compound & case & theory & remark & lowest principal static permittivity & middle principal static permittivity & highest principal static permittivity \\
\hline
4-formula-unit SrTiO3 perovskite supercell with 1 Zr substituted for Ti & (001) film at 0% biaxial strain, space group P1, pseudocubic axes a ≤ b, single domain at 0 K and fixed strain & r²SCAN+rVV10 with PBEsol's Born charges and ε∞ & this method missed its lab check; for one orientation of the dopants; the cell is polar, so this may be a frozen ferroelectric's response; omits the quantum motion that keeps real SrTiO3 non-polar & 49.4 & 80.1 & 104 \\
rutile cell of 8 TiO2 formula units with 1 Ti replaced with Mg and 1 O atom removed & lowest arrangement found, (001) film at 0% biaxial strain, space group Cm, the ideal rutile cell's axes a ≤ b, single domain at 0 K and fixed strain & r²SCAN+rVV10 with PBEsol's Born charges and ε∞ & this method missed its lab check; undoped rutile TiO2 comes out much too soft & 66.0 & 68.7 & 101 \\
rutile TiO2 with 2 Lu for Ti and 1 O vacancy in 16 formula units & lowest arrangement found, stress-free, space group P1, the ideal rutile cell's axes a ≤ b, single domain at 0 K and fixed strain & r²SCAN+rVV10 with PBEsol's Born charges and ε∞ & this method missed its lab check; the rutile cell can't hold a distortion that may lower it; the cell is polar, so this may be a frozen ferroelectric's response; undoped rutile TiO2 comes out much too soft & 34.0 & 89.5 & 206 \\
rs-MgO (16-f.u. supercell, 4 Mg replaced with Be) & one quasi-random cell, (111) film clamped to the lattice of VN, space group P1, pseudocubic axes a ≤ b ≤ c, single domain at 0 K and fixed strain & DFT (PBEsol) & the same calculation in r2SCAN+rVV10 missed its lab check; for one orientation of the dopants; r2SCAN+rVV10 misses the rise in permittivity seen in real (Be,Mg)O films & 8.85 & 10.5 & 11.1 \\
rutile-structured TiO2 with Ti-site co-substitution of 1 Al and 1 Ta per 8-f.u. supercell & lowest arrangement found, (001) film at +2% biaxial strain, space group Cm, the ideal rutile cell's axes a ≤ b, single domain at 0 K and fixed strain & r²SCAN+rVV10 with PBEsol's Born charges and ε∞ & this method missed its lab check; the cell is polar, so this may be a frozen ferroelectric's response; undoped rutile TiO2 comes out much too soft & 82.2 & 124 & 165 \\
anatase-phase TiO2 with 2 Pb substituted for Ti and 2 O atoms removed in a cell of 8 formula units & lowest arrangement found, stress-free, space group P-1, the ideal anatase cell's axes a ≤ b, single domain at 0 K and fixed strain & DFT-LDA & the same calculation in r2SCAN+rVV10 missed its lab check; the anatase cell is probably only metastable & 15.4 & 16.7 & 22.5 \\
rutile modification of TiO2 & (110) film strained 50% of the way to the lattice of MoO2, space group Imma, the ideal rutile cell's axes a ≤ b, single domain at 0 K and fixed strain & DFT-LDA & the same calculation in r2SCAN+rVV10 missed its lab check; undoped rutile TiO2 comes out much too soft & 89.5 & 91.9 & 171 \\
LaScO3 with the perovskite structure & (111) film at +2% biaxial strain, space group P21/c, pseudocubic axes a ≤ b ≤ c, single domain at 0 K and fixed strain & DFT (PBEsol) & not checked against measurements & 31.1 & 33.4 & 37.5 \\
perovskite BaZrO3 & (001) film at 0% biaxial strain, space group C2/m, pseudocubic axes a ≤ b, single domain at 0 K and fixed strain & DFT-LDA & not checked against measurements; its symmetry isn't settled & 45.1 & 52.5 & 53.0 \\
rutile modification of TiO2 & (111) film at +0.5% biaxial strain, space group C2, the ideal rutile cell's axes a ≤ b, single domain at 0 K and fixed strain & DFT (PBEsol) & the same calculation in r2SCAN+rVV10 missed its lab check; its symmetry isn't settled; undoped rutile TiO2 comes out much too soft & 221 & 256 & 830 \\
perovskite KNbO3 & (001) film at 0% biaxial strain, space group R3m, pseudocubic axes a ≤ b, single domain at 0 K and fixed strain & DFT (PBEsol) & the same calculation in r2SCAN+rVV10 missed its lab check; the cell is polar, so this may be a frozen ferroelectric's response & 30.8 & 52.5 & 53.4 \\
rutile cell of 8 TiO2 formula units with 2 Ti replaced with La and 1 O atom removed & lowest arrangement found, (001) film at -2% biaxial strain, space group P1, the ideal rutile cell's axes a ≤ b, single domain at 0 K and fixed strain & DFT-LDA & the same calculation in r2SCAN+rVV10 missed its lab check; the rutile cell is partly reconstructed; undoped rutile TiO2 comes out much too soft & 14.1 & 24.6 & 25.4 \\
SrTiO3 with the perovskite structure & (110) film clamped to the lattice of SrRuO3, space group Cc, pseudocubic axes a ≤ b, single domain at 0 K and fixed strain & DFT-LDA & the same calculation in r2SCAN+rVV10 missed its lab check; a very soft mode makes the permittivity uncertain normal to the film; functionals disagree over twofold along one direction; functionals disagree on how polar it is; the cell is polar, so this may be a frozen ferroelectric's response; omits the quantum motion that keeps real SrTiO3 non-polar & 420 & 850 & 1680 \\
rutile TiO2 with 3 Sc for Ti and 1 interstitial Sc in 16 formula units & lowest arrangement found, stress-free, space group P1, the ideal rutile cell's axes a ≤ b, single domain at 0 K and fixed strain & DFT (PBEsol) & the same calculation in r2SCAN+rVV10 missed its lab check; the rutile cell can't hold a distortion that may lower it; undoped rutile TiO2 comes out much too soft & 32.1 & 54.9 & 73.8 \\
dysprosium- and tantalum-doped TiO2 anatase (1 Dy and 1 Ta in place of titanium in 8 formula units) & lowest arrangement found, stress-free, space group P1, the ideal anatase cell's axes a ≤ b, single domain at 0 K and fixed strain & r²SCAN+rVV10 with PBEsol's Born charges and ε∞ & this method missed its lab check; functionals disagree on whether it's polar; the cell is polar, so this may be a frozen ferroelectric's response & 21.6 & 53.1 & 61.1 \\
8-formula-unit BaTiO3 perovskite supercell with 5 Zr substituted for Ti & one quasi-random cell, stress-free, space group Amm2, pseudocubic axes a ≤ b ≤ c, single domain at 0 K and fixed strain & r²SCAN+rVV10 with PBEsol's Born charges and ε∞ & this method missed its lab check; functionals give different space groups; the cell is polar, so this may be a frozen ferroelectric's response & 61.0 & 69.2 & 87.0 \\